Calculated properties

tetragonal TbScGe (I4/mmm, no. 139), (001) surface plane, film thickness 7.7 Å / HSE12s / net magnetization: 2.26 Bohr magnetons per atom
AlB2-type vanadium diboride, bromine substituting for boron, 1 out of 16 / PET-OMAD-S (machine-learned potential) / substitutional energy: 9.45 eV
orthorhombic Hg₈STe₇ (Fmm2, no. 42), vanadium substituting for mercury (site 2 of 4), 1 out of 16 / B3LYP (remark: doubtful: the moment doesn't fit the electron count, so bands are partly filled on this k-mesh) / net spin magnetization integrated over the cell: 2 μ_B / highest spin moment of any atom: 2.153 μ_B
orthorhombic YNiGa (Pnma, no. 62), (010) surface plane, film thickness 6.4 Å / rev-vdW-DF2 (remark: doubtful: it includes the strain energy of another functional's geometry) / γ_surf: 1.61 J m⁻²
CaPtZn₃, (110) thin film, ~10 Å thick ({112} of the parent tetragonal lattice), outermost Ca replaced by Li / HSE06 hybrid DFT / calculated bandgap: 0.00 eV
TaPtS2Se2 (Cm) / rVV10 / B0: 44 GPa
monoclinic In₃Al₂P₅ (Cm, no. 8) / r2SCAN meta-GGA / volume per atom: 23.5 Å³ per atom
trigonal Sn₂TeS₆ (P3̄1m, no. 162), freestanding sheet, 2-layer stack / HSE12s / EA: 4.84 eV
tetragonal MnFe₂Ge (I4/mmm, no. 139) / r2SCAN meta-GGA / electronic density of states near the Fermi level (within about 0.4 eV): 0.990 states/eV per atom / spin polarisation of the electronic states near the Fermi level: -17.02 % / highest spin moment of any atom: 2.274 μ_B
Ag7Cu (P4/mmm), (110) surface, 4.0 Å film / EAM (force field) / γ_surf: 0.98 J m⁻²
orthorhombic NiCu₅Al₆ (Cmmm, no. 65), (010) surface plane, film thickness 18.5 Å / r2SCAN meta-GGA / avg. NN distance rNN: 2.517 angstrom / separation of the film's two opposite outermost atomic planes: 16.92 angstrom / separation of the closest pair of atoms: 2.444 angstrom
orthorhombic TaIr (Pmma, no. 51), tungsten substituting for iridium (site 1 of 2), x_W = 8.33% / vdW-DF3-opt2 / electronic density of states near the Fermi level (within about 0.4 eV): 0.784 states/eV per atom
BaSbO2Cl (Cmcm), (100) surface, 8.7 Å film / r2SCAN meta-GGA / EA: 3.87 eV
tetragonal SrTiIr (P4/nmm, no. 129) / DFT-LDA / electronic density of states near the Fermi level (within about 0.4 eV): 0.915 states/eV per atom
tetragonal Hf₄CrN₄ (I4/m, no. 87) / GGA-PBEsol / volume per atom: 11.8 Å³ per atom
hexagonal Zr₃Rh₂PdAl₃ (P6̄2m, no. 189) / TASK / electronic density of states near the Fermi level (within about 0.2 eV): 0.391 states/eV per atom
orthorhombic ZrTa₂C₃ (Immm, no. 71), neutral carbon vacancy defect (site 2 of 2), 30-atom cell, μi = μi(pure element) / MACE-MPA-0 (machine-learned potential) / defect formation energy: 0.87 eV
monoclinic WMo₂S₅Te (Cm, no. 8), freestanding sheet, 3-layer stack / r2SCAN meta-GGA (remark: doubtful) / EA: 3.71 eV
Ti2Al3 (Fmmm) / r2SCAN meta-GGA / cell parameter a: 4.019 angstrom / b lattice parameter: 4.020 angstrom / lattice parameter c: 19.85 angstrom / density: 3.659 g/cm3 / avg. NN distance rNN: 2.801 angstrom / average nearest-neighbor distance around Ti (CN = 12): 2.826 angstrom
monoclinic Zr₃MoRu₂Si₃ (Cm, no. 8), hafnium substituting for zirconium (site 1 of 2), 1 out of 9 / HSE06 hybrid DFT / electronic density of states near the Fermi level (within about 0.4 eV): 0.226 states/eV per atom
HfRhSi (Pnma) / GGA-PBEsol / volume per atom: 15.4 Å³ per atom
orthorhombic La₂Cu₃Ga (Fmmm, no. 69) / vdW-DF2 / electronic density of states near the Fermi level (within about 0.4 eV): 0.868 states/eV per atom
monoclinic AcLaS₄ (Cm, no. 8), (010) surface plane, film thickness 10.3 Å / HISS+SOC / EA: 2.26 eV
monoclinic Si₃GeS₄ (Cm, no. 8) / r²SCAN+D3(BJ)-ATM (remark: doubtful: it includes the strain energy of another functional's geometry) / E_mix (ref. SiS and GeS, both Cmc21): 0.514 meV/atom